First-principles data

Y2Sc2AlN5 (C2/m), (110) surface, 12.1 Å film by PBEsol → computed Eg^dir 0.777 eV
RbGaP (C2/m) by N12-SX → computed Eg^dir 1.495 eV
Al3B2As5 (Imm2), (100) surface, 7.4 Å thick film by PBEsol+D3 → computed Eg^dir 0.459 eV
In4GaP5 (I-4) by HSE03 → computed Eg^dir 1.423 eV [measured: Ga0.2In0.8P (alloy, F-43m): band gap = 1.54 eV (single crystal, 300 K, direct, absorption)]